Calculated properties

a free-standing (110) film of 4 cation layers cut from polar orthorhombic (Pmn21) HfO2, indexed on a 3.4 × 5.1 × 3.8 Å cell, bare / one-shot HSE06 on r2SCAN+rVV10 orbitals and geometries (remark: not checked against measurements; the k-mesh can miss a band edge) / χ (bulk CBM, two-surface average) 2.42 eV
a free-standing (011) film of 8 cation layers cut from polar orthorhombic (Pca21) ZrO2, polar axis c, with 1 × (NH2⁻ added on the positive face and H⁺ added on the negative face) per 38 Å² cell / one-shot HSE06 on r2SCAN+rVV10 orbitals and geometries (remark: not checked against measurements; sensitive to the arrangement of H; the k-mesh can miss a band edge) / electron affinity of the P+ face measured from the bulk E<sub>C</sub> 2.11 eV / χ (bulk CBM, P⁻ surface) 1.26 eV